Calculated properties

According to DFT-r2SCAN, Ni₂GeTe [#59] has a colour parameter L* of 80, a colour parameter a* of 0.00, a b* of 18 and a C* value in CIELAB color space of 18.